LAK ΔSCF on r2SCAN geometries predicts that a metal with a share of the trapped electrons at interstitial H (charge -1; with two electrons trapped on metals) in amorphous InGaZnO_x (In/Ga/Zn molar ratio 1/2/1) (remark: not checked against measurements; a learned potential made the glass; some sites may ionize in a larger cell; some sites include a lasting rearrangement of the glass; most sites are probably less stable than at charge +1) has a 1σ spread of the Zn 2p core-level binding-energy shift over 10 sites where that atom is Zn of 0.32 eV.